In experiments on unstrained Si3N4 (c (cubic), Fd-3m), the band gap is 4.8 eV. PBE0@PBE predicts that β-Si3N4 (-2% uniaxial strain along [1-100]) has a calculated smallest direct gap of 6.620 eV.

DFT (PBEsol) predicts that RuCo3Ni2 (space group Pmmm) has a formation energy of 0.10 eV per atom.

DFT (PBEsol) gives an atomically thin sheet of PbSe (+2.4% biaxial strain in its plane) an ionization potential of 4.68 eV.

DFT (PBEsol) predicts that Sr2ZrTiO6 (space group P4/mcc) has an energy relative to the I4/m order of 13.83 meV/atom.

GFN1-xTB (tight binding) predicts that CoNi4Si10 (space group I4/m) (+4.5% shear strain between [001] and [100]) has an energy relative to the unstrained cell of -6.003 meV/atom and a shear stress of -0.272 GPa.

DFT (PBE) predicts that NiPd (space group P-3m1) (-0.5% uniaxial strain along [11-20]) has a volume of 13.3 Å³ per atom.

SevenNet-l3i5 (machine-learned potential) gives Ti3Ni3Ga2B (space group Amm2) (remark: doubtful: it relaxed to a cell whose proportions differ from the given one's by over 8%) a volume of 13.1 Å³ per atom.

r2SCAN+D3(BJ) predicts that rocksalt SnSb has an elastic constant C44 of 19.74 GPa.

DFT (PBEsol) predicts that Pb2CdSn3Te6 (space group P4/mmm) (-1% uniaxial strain along [110]) has a volume of 30.8 Å³ per atom.

r2SCAN meta-GGA predicts that Si3GeC2 (space group Cc) (-2.4% biaxial strain in the (001) plane) has an energy relative to the unstrained cell of 21.45 meV/atom and a mean in-plane stress, positive in tension of -11.22 GPa.

PBE+D3(BJ) gives W4S5Se3 (space group P3m1) (-1% biaxial strain in the (0001) plane) a mean electron effective mass of 0.50 electron masses.

WC gives MnNi2Zn (space group Pmmm) (+4.5% shear strain between [010] and [100]) a density of states within about 0.2 eV of the Fermi level of 0.448 states/eV per atom, a mean Fermi velocity of 4.442 10⁵ m/s, a spin polarisation near the Fermi level of 4.47 % and a largest spin moment on one atom of 3.329 μB.